First-principles data

a pair of neutral Sr and Tc atoms in vacuum (lowest electronic state found, relative to the separate atoms) was studied in scalar-relativistic MP2 (remark: not checked against measurements; far from CCSD(T), as second order isn't enough), where its interaction energy (1.6 Å apart) equals 10.21 eV.

Within scalar-relativistic ωB97M-V, an isolated pair of neutral N and Pt atoms (lowest electronic state found, relative to the separate atoms) (remark: not checked against measurements; lacks spin-orbit coupling, which matters here) is found to have an interaction energy (0.8 Å apart) of 141.3 eV, an interaction energy (0.9 Å apart) of 79.50 eV, an interaction energy (1 Å apart) of 44.19 eV, an interaction energy (1.1 Å apart) of 23.41 eV, an interaction energy (1.2 Å apart) of 11.03 eV and an interaction energy (1.3 Å apart) of 3.763 eV.

an isolated pair of neutral Sb and Lu atoms (lowest electronic state found, relative to the separate atoms) was studied in scalar-relativistic r2SCAN (remark: not checked against measurements), where its interaction energy (0.4 Å apart) equals 8019.2 eV, its interaction energy (0.45 Å apart) equals 5510.6 eV, its interaction energy (0.5 Å apart) equals 3897.4 eV, its interaction energy (0.6 Å apart) equals 2106.6 eV, its interaction energy (0.7 Å apart) equals 1203.8 eV and its interaction energy (0.8 Å apart) equals 707.4 eV.

Within scalar-relativistic LDA, a pair of neutral Ba and Hg atoms in vacuum (lowest electronic state found, relative to the separate atoms) (remark: not checked against measurements) is found to have an interaction energy (2.6 Å apart) of 0.867 eV, an interaction energy (2.8 Å apart) of 0.399 eV, an interaction energy (3 Å apart) of 0.055 eV, an interaction energy (3.25 Å apart) of -0.181 eV and an interaction energy (3.5 Å apart) of -0.264 eV.

a pair of neutral B and Sn atoms in vacuum (lowest electronic state found, relative to the separate atoms) was studied in scalar-relativistic r2SCAN (remark: not checked against measurements), where its interaction energy (1.5 Å apart) equals 3.713 eV, its interaction energy (1.6 Å apart) equals 1.339 eV, its interaction energy (1.8 Å apart) equals -1.491 eV and its interaction energy (2 Å apart) equals -2.727 eV.

Within scalar-relativistic PBE0, an isolated pair of neutral S and Bi atoms (lowest electronic state found, relative to the separate atoms) (remark: not checked against measurements; lacks spin-orbit coupling, which matters here) is found to have an interaction energy (1 Å apart) of 164.5 eV, an interaction energy (1.1 Å apart) of 109.2 eV, an interaction energy (1.2 Å apart) of 73.07 eV, an interaction energy (1.3 Å apart) of 48.53 eV, an interaction energy (1.4 Å apart) of 31.51 eV and an interaction energy (1.5 Å apart) of 19.64 eV.

Within scalar-relativistic LDA, a pair of neutral In and Cs atoms in vacuum (lowest electronic state found, relative to the separate atoms) (remark: not checked against measurements) is found to have an interaction energy (0.35 Å apart) of 9678.1 eV, an interaction energy (0.4 Å apart) of 6770.5 eV, an interaction energy (0.45 Å apart) of 4883.3 eV, an interaction energy (0.5 Å apart) of 3604.4 eV, an interaction energy (0.6 Å apart) of 2020.0 eV and an interaction energy (0.7 Å apart) of 1189.4 eV.

Within scalar-relativistic Hartree-Fock, a pair of neutral P and Y atoms in vacuum (lowest electronic state found, relative to the separate atoms) (remark: not checked against measurements) is found to have an interaction energy (0.2 Å apart) of 10806.0 eV, an interaction energy (0.25 Å apart) of 6630.1 eV, an interaction energy (0.3 Å apart) of 4323.3 eV, an interaction energy (0.35 Å apart) of 2983.1 eV, an interaction energy (0.4 Å apart) of 2156.4 eV and an interaction energy (0.45 Å apart) of 1588.3 eV.

an isolated pair of neutral Tc and Au atoms (lowest electronic state found, relative to the separate atoms) was studied in scalar-relativistic r2SCAN (remark: not checked against measurements), where its interaction energy (0.4 Å apart) equals 7728.0 eV, its interaction energy (0.45 Å apart) equals 5376.1 eV, its interaction energy (0.5 Å apart) equals 3825.5 eV, its interaction energy (0.6 Å apart) equals 2090.0 eV, its interaction energy (0.7 Å apart) equals 1210.4 eV and its interaction energy (0.8 Å apart) equals 711.7 eV.

a pair of neutral K and Rb atoms in vacuum (lowest electronic state found, relative to the separate atoms) was studied in scalar-relativistic MP2 (remark: not checked against measurements), where its interaction energy (0.9 Å apart) equals 212.2 eV, its interaction energy (1 Å apart) equals 144.2 eV, its interaction energy (1.1 Å apart) equals 100.4 eV, its interaction energy (1.2 Å apart) equals 72.60 eV, its interaction energy (1.3 Å apart) equals 51.88 eV and its interaction energy (1.4 Å apart) equals 37.56 eV.

an isolated pair of neutral K and Te atoms (lowest electronic state found, relative to the separate atoms) was studied in scalar-relativistic LDA (remark: not checked against measurements), where its interaction energy (0.6 Å apart) equals 1007.7 eV, its interaction energy (0.7 Å apart) equals 599.8 eV, its interaction energy (0.8 Å apart) equals 379.5 eV, its interaction energy (0.9 Å apart) equals 252.2 eV, its interaction energy (1 Å apart) equals 171.9 eV and its interaction energy (1.1 Å apart) equals 118.3 eV.

a pair of neutral As and Os atoms in vacuum (lowest electronic state found, relative to the separate atoms) was studied in scalar-relativistic ωB97M-V (remark: not checked against measurements; lacks spin-orbit coupling, which matters here), where its interaction energy (1 Å apart) equals 192.9 eV, its interaction energy (1.1 Å apart) equals 121.1 eV, its interaction energy (1.2 Å apart) equals 75.62 eV, its interaction energy (1.3 Å apart) equals 46.88 eV, its interaction energy (1.4 Å apart) equals 28.29 eV and its interaction energy (1.5 Å apart) equals 15.86 eV.

Within scalar-relativistic r2SCAN, a pair of neutral O and Ge atoms in vacuum (lowest electronic state found, relative to the separate atoms) (remark: not checked against measurements) is found to have an interaction energy (0.15 Å apart) of 8665.6 eV, an interaction energy (0.2 Å apart) of 4935.2 eV, an interaction energy (0.25 Å apart) of 3122.8 eV, an interaction energy (0.3 Å apart) of 2112.8 eV, an interaction energy (0.35 Å apart) of 1431.1 eV and an interaction energy (0.4 Å apart) of 988.3 eV.

Within scalar-relativistic CCSD(T), a pair of neutral Si and Te atoms in vacuum (lowest electronic state found, relative to the separate atoms) (remark: not checked against measurements) is found to have an interaction energy (0.7 Å apart) of 493.9 eV, an interaction energy (0.8 Å apart) of 301.4 eV, an interaction energy (0.9 Å apart) of 189.1 eV, an interaction energy (1 Å apart) of 123.0 eV, an interaction energy (1.1 Å apart) of 82.21 eV and an interaction energy (1.2 Å apart) of 55.52 eV.

a pair of neutral Be and Hf atoms in vacuum (lowest electronic state found, relative to the separate atoms) was studied in scalar-relativistic MP2 (remark: not checked against measurements), where its interaction energy (0.15 Å apart) equals 8585.1 eV, its interaction energy (0.2 Å apart) equals 4735.1 eV, its interaction energy (0.25 Å apart) equals 2863.3 eV, its interaction energy (0.3 Å apart) equals 1861.1 eV, its interaction energy (0.35 Å apart) equals 1266.4 eV and its interaction energy (0.4 Å apart) equals 884.6 eV.

Within scalar-relativistic CCSD(T), an isolated pair of neutral S and Mo atoms (lowest electronic state found, relative to the separate atoms) (remark: not checked against measurements; less sure, as one determinant describes the pair poorly) is found to have an interaction energy (1.8 Å apart) of -1.729 eV.

Within scalar-relativistic LDA, an isolated pair of neutral O and Cu atoms (lowest electronic state found, relative to the separate atoms) (remark: not checked against measurements) is found to have an interaction energy (0.125 Å apart) of 11075.6 eV, an interaction energy (0.15 Å apart) of 7980.2 eV, an interaction energy (0.2 Å apart) of 4514.2 eV, an interaction energy (0.25 Å apart) of 2804.1 eV, an interaction energy (0.3 Å apart) of 1875.4 eV and an interaction energy (0.35 Å apart) of 1304.6 eV.

a pair of neutral Ca and Zr atoms in vacuum (lowest electronic state found, relative to the separate atoms) was studied in scalar-relativistic r2SCAN (remark: not checked against measurements), where its interaction energy (0.6 Å apart) equals 828.9 eV, its interaction energy (0.7 Å apart) equals 509.6 eV, its interaction energy (0.8 Å apart) equals 319.9 eV and its interaction energy (0.9 Å apart) equals 200.7 eV.

Within scalar-relativistic CCSD(T), a pair of neutral La and W atoms in vacuum (lowest electronic state found, relative to the separate atoms) (remark: not checked against measurements; less sure, as one determinant describes the pair poorly) is found to have an interaction energy (0.9 Å apart) of 498.2 eV and an interaction energy (1 Å apart) of 311.7 eV.

Within scalar-relativistic LDA, a pair of neutral Ca and Sb atoms in vacuum (lowest electronic state found, relative to the separate atoms) (remark: not checked against measurements) is found to have an interaction energy (0.6 Å apart) of 1017.7 eV, an interaction energy (0.7 Å apart) of 598.4 eV, an interaction energy (0.8 Å apart) of 373.7 eV, an interaction energy (0.9 Å apart) of 245.4 eV, an interaction energy (1 Å apart) of 166.4 eV and an interaction energy (1.1 Å apart) of 113.6 eV.

Within scalar-relativistic MP2, an isolated pair of neutral Rh and Pb atoms (lowest electronic state found, relative to the separate atoms) (remark: not checked against measurements; lacks spin-orbit coupling, which matters here; less sure, as one determinant describes the pair poorly) is found to have an interaction energy (2.4 Å apart) of -2.813 eV.

a pair of neutral W and Os atoms in vacuum (lowest electronic state found, relative to the separate atoms) was studied in scalar-relativistic PBE0 (remark: not checked against measurements), where its interaction energy (1 Å apart) equals 275.4 eV.

a pair of neutral Te and Pt atoms in vacuum (lowest electronic state found, relative to the separate atoms) was studied in scalar-relativistic r2SCAN (remark: not checked against measurements; lacks spin-orbit coupling, which matters here), where its interaction energy (2 Å apart) equals -1.774 eV and its interaction energy (2.2 Å apart) equals -3.683 eV.

a pair of neutral Ni and Te atoms in vacuum (lowest electronic state found, relative to the separate atoms) was studied in scalar-relativistic CCSD(T) (remark: not checked against measurements), where its interaction energy (1.2 Å apart) equals 60.40 eV, its interaction energy (1.3 Å apart) equals 37.86 eV, its interaction energy (1.4 Å apart) equals 22.99 eV, its interaction energy (1.5 Å apart) equals 13.49 eV and its interaction energy (1.6 Å apart) equals 7.347 eV.

a pair of neutral Kr and Ta atoms in vacuum (lowest electronic state found, relative to the separate atoms) was studied in scalar-relativistic r2SCAN (remark: not checked against measurements; lacks spin-orbit coupling, which matters here), where its interaction energy (1.1 Å apart) equals 142.7 eV, its interaction energy (1.2 Å apart) equals 94.74 eV, its interaction energy (1.3 Å apart) equals 63.50 eV, its interaction energy (1.4 Å apart) equals 43.02 eV, its interaction energy (1.5 Å apart) equals 29.16 eV and its interaction energy (1.6 Å apart) equals 19.82 eV.

a pair of neutral Li and Sc atoms in vacuum (lowest electronic state found, relative to the separate atoms) was studied in scalar-relativistic MP2 (remark: not checked against measurements), where its interaction energy (0.3 Å apart) equals 682.5 eV, its interaction energy (0.35 Å apart) equals 474.0 eV, its interaction energy (0.4 Å apart) equals 338.7 eV, its interaction energy (0.45 Å apart) equals 249.3 eV, its interaction energy (0.5 Å apart) equals 188.9 eV and its interaction energy (0.6 Å apart) equals 116.5 eV.

Within scalar-relativistic Hartree-Fock, a pair of neutral Si and Ca atoms in vacuum (lowest electronic state found, relative to the separate atoms) (remark: not checked against measurements) is found to have an interaction energy (1.6 Å apart) of 10.04 eV, an interaction energy (1.8 Å apart) of 5.878 eV, an interaction energy (2 Å apart) of 2.953 eV, an interaction energy (2.2 Å apart) of 0.728 eV and an interaction energy (2.4 Å apart) of -0.496 eV.

Within scalar-relativistic r2SCAN, a pair of neutral Zn and Hf atoms in vacuum (lowest electronic state found, relative to the separate atoms) (remark: not checked against measurements; lacks spin-orbit coupling, which matters here) is found to have an interaction energy (1 Å apart) of 155.5 eV, an interaction energy (1.1 Å apart) of 97.90 eV, an interaction energy (1.2 Å apart) of 62.33 eV, an interaction energy (1.3 Å apart) of 40.23 eV, an interaction energy (1.4 Å apart) of 26.37 eV and an interaction energy (1.5 Å apart) of 17.53 eV.

Within scalar-relativistic LDA, an isolated pair of neutral Rh and Ta atoms (lowest electronic state found, relative to the separate atoms) (remark: not checked against measurements) is found to have an interaction energy (0.8 Å apart) of 628.6 eV, an interaction energy (0.9 Å apart) of 366.0 eV and an interaction energy (1 Å apart) of 215.6 eV.

a pair of neutral O and Bi atoms in vacuum (lowest electronic state found, relative to the separate atoms) was studied in scalar-relativistic ωB97M-V (remark: not checked against measurements; lacks spin-orbit coupling, which matters here), where its interaction energy (1.5 Å apart) equals 2.147 eV, its interaction energy (1.6 Å apart) equals -0.908 eV and its interaction energy (1.8 Å apart) equals -3.277 eV.

an isolated pair of neutral Zr and Pb atoms (lowest electronic state found, relative to the separate atoms) was studied in scalar-relativistic CCSD(T) (remark: not checked against measurements; lacks spin-orbit coupling, which matters here), where its interaction energy (1.1 Å apart) equals 190.0 eV, its interaction energy (1.2 Å apart) equals 127.1 eV, its interaction energy (1.3 Å apart) equals 86.21 eV, its interaction energy (1.4 Å apart) equals 58.84 eV, its interaction energy (1.5 Å apart) equals 40.01 eV and its interaction energy (1.6 Å apart) equals 26.86 eV.

Within scalar-relativistic PBE0, an isolated pair of neutral O and Ca atoms (lowest electronic state found, relative to the separate atoms) (remark: not checked against measurements) is found to have an interaction energy (0.1 Å apart) of 11712.2 eV, an interaction energy (0.125 Å apart) of 8215.4 eV, an interaction energy (0.15 Å apart) of 6049.3 eV, an interaction energy (0.2 Å apart) of 3551.3 eV, an interaction energy (0.25 Å apart) of 2226.6 eV and an interaction energy (0.3 Å apart) of 1475.9 eV.